Calculated properties

formula, system, theory, ω_harm [cm^-1], "ω_harm (64-site cell, 1 k-point) [cm^-1]", vibrational frequency in the harmonic approximation with the defect's C labelled as ¹³C rather than ¹²C [cm^-1]
zinc-blende GaAs, "C_As–V_As pair, charge 0, C1 symmetry, local vibrational mode: the 2nd highest of 3", r2SCAN, 563, 568, 542